First-principles data

According to PET-OMat-S (machine-learned potential), NaBiS2 [P4/mmm, No. 123] (remark: without LO-TO splitting) has an ω_max(Γ) of 254 1/cm.
According to MACE-MPA-0 (machine-learned potential), TiSi2C2Sn [Imm2, No. 44] (remark: without LO-TO splitting) has an ω_max(Γ) of 654 1/cm.
At the PET-OMat-S (machine-learned potential) level, VTiSi4 [F222] (remark: without LO-TO splitting) shows an ω_max(Γ) of 455 1/cm.
According to r²SCAN, Ta2MoLi [Fm-3m, No. 225] (remark: without LO-TO splitting) has an ω_max(Γ) of 457 1/cm.
According to PBE, AgCo3 [Pm-3m, No. 221] (remark: without LO-TO splitting) has an ω_max(Γ) of 244 1/cm.
According to PBE, Rh2S3 [R-3c, No. 167] (at a pressure of 3 GPa) (remark: without LO-TO splitting) has an ω_max(Γ) of 425 1/cm.
According to EAM (force field), FeNi7 [C2/m] (remark: without LO-TO splitting) has an ω_max(Γ) of 318 1/cm.
At the MACE-MPA-0 (machine-learned potential) level, TaMoC2 [P4/mmm, No. 123] (remark: without LO-TO splitting) shows an ω_max(Γ) of 425 1/cm.
At the PBEsol level, In3GaSb4 [Pmm2, No. 25] (remark: without LO-TO splitting) shows an ω_max(Γ) of 200 1/cm.
According to PET-OMat-S (machine-learned potential), GeSiO4 [Cmmm] (remark: without LO-TO splitting) has an ω_max(Γ) of 840 1/cm.
According to MACE-MPA-0 (machine-learned potential), RuNiAl2 [P4/mmm] (+0.8% biaxial strain in the (001) plane) (remark: without LO-TO splitting) has an ω_max(Γ) of 374 1/cm.
According to LDA, rutile SnO2 (ε_[001] = +2%, uniaxial) (remark: without LO-TO splitting) has an ω_max(Γ) of 740 1/cm. Measurements on unstrained SnO2 (rutile, P42/mnm) find a highest zone-centre phonon of 776 cm⁻¹ (single crystal, B2g, Raman).
At the r²SCAN level, Sr2ZrPbO6 [Fm-3m] (remark: without LO-TO splitting) shows an ω_max(Γ) of 809 1/cm.
At the PBE level, HfSiN2O [P21, No. 4] (at the lattice parameters of GeSiN2O) (remark: without LO-TO splitting) shows an ω_max(Γ) of 953 1/cm.
At the SevenNet-0+D3(BJ) (machine-learned potential) level, Cd2Zr2P3Cl3 [C2/m, No. 12] (remark: without LO-TO splitting) shows an ω_max(Γ) of 341 1/cm.
At the MACE-MPA-0 (machine-learned potential) level, Sc4YInN6 [Pm, No. 6] (remark: without LO-TO splitting) shows an ω_max(Γ) of 615 1/cm.